First-principles data

formula	system	theory	remark	result
Ru(0001)/hexagonal Si3N4(10-10) contact	-	r2SCAN+rVV10 with HSE06 band edges	this method failed a lab check: a barrier's change between two metals on one substrate	E_c − E_F at the interface 3.64 eV; E_F − E_v at the interface 2.15 eV
LaOF(100) on a Si2CN4(100) substrate	-	r2SCAN+rVV10 with HSE06 band edges	-	VBM of LaOF relative to Si2CN4 -0.74 eV; CBM of LaOF relative to Si2CN4 -0.12 eV
AlInN2(100) [wurtzite (11-20)] on an InN(10-10) substrate	-	r2SCAN+rVV10 with HSE06 band edges	-	VBM of AlInN2 relative to InN -0.85 eV; CBM of AlInN2 relative to InN 0.98 eV
NiSi(100)/Si(111) interface with C substituted for Si	1.3×10¹⁴ atoms/cm²	HSE06	another sort of site lies lower; an idealized interface; the same calculation in r2SCAN failed its lab check	change in the conduction-band Schottky barrier with dopant segregation (doped − undoped) 0.09 eV
NbRh–AlGaN2(10-10) interface	-	r2SCAN	-	interface energy 0.72 J/m2
Pd2B on BP(001)	-	r2SCAN with HSE06 band edges	this method failed its lab check	E_c − E_F at the interface 1.34 eV; E_F − E_v at the interface 0.61 eV
SrCu2O2(100) on a HfS2(0001) substrate	-	r2SCAN+rVV10 with HSE06 band edges	-	VBM of SrCu2O2 relative to HfS2 0.66 eV; CBM of SrCu2O2 relative to HfS2 1.91 eV
anti-rutile-structured Ti2N(111) with a Tl(0001) overlayer	-	r2SCAN+rVV10	-	work of separation 1.44 J/m2; adhesion energy W_ad (capped at twice the metal's surface energy) 0.94 J/m2; θ_c 0 deg; interface distance d_int 2.50 Å
Si0.5Ge0.5/Si(111) heterojunction with S on an interfacial Ge or Si site	1.95×10¹⁴ atoms/cm²	HSE06	the alloy is an ordered stand-in	impurity energy at the interface relative to the Si interior -0.08 eV; E_seg (relative to bulk Si0.5Ge0.5) -0.17 eV; site energy inside Si0.5Ge0.5 with respect to that inside Si 0.09 eV
TiAl3(001) with a Tm(10-10) overlayer	-	r2SCAN+rVV10	-	work of separation 2.77 J/m2; closest atomic contact across the interface 2.84 Å; V_CPD -0.65 eV
hexagonal MoTe2(0001) on a cubic GaN(110) substrate	-	r2SCAN+rVV10 with HSE06 band edges	-	VBM of MoTe2 relative to GaN 0.82 eV; CBM of MoTe2 relative to GaN -0.97 eV
InGaP2(100) [zincblende (110)] on an AlInP2(100) [zincblende (110)] substrate	-	r2SCAN+rVV10 with dielectric-dependent hybrid r2SCAN band edges	not checked against measurements	VBM of InGaP2 relative to AlInP2 0.31 eV; CBM of InGaP2 relative to AlInP2 -0.16 eV
CoAl–diamond(111) interface	-	r2SCAN	-	interface energy 3.57 J/m2
a-Mg0.7Y0.3O1.15/4H-SiC	-	dielectric-dependent PBE0	a learned potential made the glass	theoretical E_g of the dielectric 5.674 eV
SiC(10−10) (4H type) with an AgMg(110) overlayer	-	r2SCAN+rVV10	-	interface distance d_int 1.76 Å
ZnWO4(110) with a Ni2Si(001) overlayer	-	r2SCAN+rVV10	this method failed a lab check: work of separation	work of separation 1.47 J/m2
HfO2(210) (polar orthorhombic hafnia type) with a Pd(111) overlayer	-	r2SCAN+rVV10	this method failed a lab check: a work of adhesion's change between two substrates	work of separation 1.49 J/m2; adhesion energy W_ad (capped at twice the metal's surface energy) 1.49 J/m2; θ_c 102 deg
P213 CoSi(110) on Fd-3m Lu2Sn2O7(110)	-	r2SCAN+rVV10	this method failed a lab check: work of separation	work of separation 1.44 J/m2
SrSiO3(11-1) with a MoSi2(001) overlayer	-	r2SCAN+rVV10	this method failed a lab check: work of separation	work of separation 0.86 J/m2
HfS2(0001) with a Ti5Si3(0001) overlayer	-	r2SCAN+rVV10	this method failed a lab check: work of separation	work of separation 1.81 J/m2
VSn2–6H-SiC(0001) interface	-	r2SCAN with HSE06 band edges	this method failed its lab check	E_c − E_F at the interface 1.01 eV; E_F − E_v at the interface 1.89 eV
Cu–F-terminated diamond(001) interface	-	r2SCAN	-	interface energy -2.54 J/m2
SrMg2Sb2(10-11) with a Ti2N(111) overlayer	-	r2SCAN+rVV10	-	closest atomic contact across the interface 2.16 Å; interface dipole 1.54 eV
Sb(0001) on GeO2(0001) (quartz structure)	-	r2SCAN+rVV10	this method failed a lab check: a work of adhesion's change between two substrates	work of separation 0.23 J/m2; adhesion energy W_ad (capped at twice the metal's surface energy) 0.23 J/m2; θ_c 105 deg
a-Si0.9Ho0.1O1.95/GaN	-	r2SCAN	a learned potential made the glass	density ρ of the insulating film 2.855 g cm⁻³; electronic dielectric constant of the gate insulator 2.302
AgCoO2(10-10) on a BeTe(110) substrate	-	r2SCAN+rVV10 with HSE06 band edges	-	VBM of AgCoO2 relative to BeTe -1.55 eV; CBM of AgCoO2 relative to BeTe -1.14 eV
Ir(111) on Sr-ended SrHfO3(101) (orthorhombic perovskite structure)	-	r2SCAN+rVV10	this method failed a lab check: a work of adhesion's change between two substrates	work of separation 1.02 J/m2; adhesion energy W_ad (capped at twice the metal's surface energy) 1.02 J/m2; θ_c 130 deg
largely disordered CdPt on amorphous HfO2 with 4.5 O/nm² between them	-	r2SCAN	a learned potential made the glass; this method failed its lab check	effective work function 5.506 eV
R-3 NiTiO3(0001) on R-3 ZnPdF6(0001)	-	r2SCAN+rVV10 with HSE06 band edges	-	VBM of NiTiO3 relative to ZnPdF6 1.53 eV; CBM of NiTiO3 relative to ZnPdF6 1.80 eV
SrZr0.25Sn0.75O3–Sr0.5Pb0.5Zr0.5Ti0.5O3 heterointerface on Sr0.5Pb0.5Zr0.5Ti0.5O3(001)	-	a dielectric-dependent hybrid with spin–orbit coupling	-	VBM of SrZr0.25Sn0.75O3 relative to Sr0.5Pb0.5Zr0.5Ti0.5O3 -1.572 eV; theoretical bandgap of SrZr0.25Sn0.75O3 5.481 eV; theoretical bandgap of Sr0.5Pb0.5Zr0.5Ti0.5O3 3.277 eV
RbBr(100) with a NbB2(11-20) overlayer	-	r2SCAN+rVV10	this method failed a lab check: work of separation	work of separation 0.54 J/m2
Hg0.6875Mg0.3125Te/CdTe on Hg0.6875Mg0.3125Te(001)	-	HSE06 with spin–orbit coupling	-	CBM of CdTe relative to Hg0.6875Mg0.3125Te 0.580 eV; VBM of Hg0.6875Mg0.3125Te relative to CdTe 0.153 eV; theoretical bandgap of Hg0.6875Mg0.3125Te 0.538 eV; theoretical bandgap of CdTe 1.270 eV